First-principles data

formula & space group & case & theory & volume [Å³/atom] \\
\hline
PtNiGe₂ & Pmc2₁, #26 & under uniaxial strain of -1% in the [100] direction & PET-OMat-S (machine-learned potential) & 15.2 \\
W3Ni2 & I4/mmm & - & PBE & 14.0 \\
Au₂PdInSn₄ & P2/m, #10 & - & PBEsol & 23.2 \\
FeGe₂ & Fmmm, #69 & under 5 GPa pressure & MACE-MPA-0 (machine-learned potential) & 14.0 \\